Computed values

EAM (force field) run on MoCo9 (space group P-6m2), -1.6% biaxial strain in the (0001) plane finished: strain energy = 6.218 meV atom⁻¹, mean in-plane normal stress in the tension-positive convention = -5.527 GPa
r2SCAN run on orthorhombic BaSnTi2O6 (space group Pmm2) (remark: doubtful) finished: CBM effective mass = 0.88 m_e
PET-OMat-S (machine-learned potential) run on rhombohedral HfVO4 (space group R-3m) finished: lowest q = 0 optical phonon frequency ν_opt (minus sign if imaginary) = 131.6 cm-1
HSE06@PBE run on monoclinic ordered MoS0.25Se1.75 (space group Pm), +1.5% (001) biaxial strain finished: theoretical minimum vertical band gap = 1.574 eV